Compound  Space group  System  Method  Remark  Result
TlCdInBr6  P312  (11-20) slab, 10.5 Å film  PBEsol  -  surface energy σ 0.14 J m-2
Cu8Se  I4/mmm  (100) surface, 11.7 Å film  LDA  doubtful  DOS near E_F (about ±0.2 eV) 0.270 states/eV per atom
SrAl  Cmcm  neutral vacant aluminum site (VAl) (10-fold site), 32-atom cell, Al-rich  SevenNet-l3i5 (machine-learned potential)  -  E_form 0.71 eV
PbCdSTe  Pmm2  neutral cadmium-on-tellurium antisite (CdTe) (next to 2 Cd and 4 Pb), 32-atom cell  HSE06  -  computed widest band gap in the vicinity of the Fermi level 0.548 eV; computed HOMO-LUMO gap 0.548 eV